Formula, Space group, Theory, Density of electronic states g(E) within roughly 0.2 eV on either side of the Fermi level [states/eV per atom], Near-E_F spin polarization [%], Maximum spin magnetic moment on a single atom [μB]
cubic Sc₂MnFeO₆, Fm3̄m, PBE, 0.468, -40.43, 2.842